Calculated properties

## a single Ag adatom on Nb(100)
r2SCAN+rVV10 results
shortest adatom–Nb bond length at the saddle point of the hop with the lowest activation energy: 2.77 Å
perpendicular height at the transition state for the most favourable hop, referenced to the clean surface's highest atom: 2.35 Å
Bader charge at the saddle point for the most favorable hop: -0.53 e
unsigned Hirshfeld spin moment of the adatom in the transition state for the easiest hop: 0.00 Bohr magnetons